formula; space group; functional; remark; ΔE_mix vs. Cmcm PbTe and Cmcm PbSe [meV per atom]
ordered PbTe0.25Se0.75; #12; B1WC; doubtful: it includes the strain energy of another functional's geometry; 14.12
ordered PbTe0.5Se0.5; #51; HSE06; doubtful: it includes the strain energy of another functional's geometry; 30.14